First-principles data

Task: estimate the SevenNet-l3i5 (machine-learned potential) result for Ta3CN2 (Amm2).
Answer: ΔH_f -0.9 eV per atom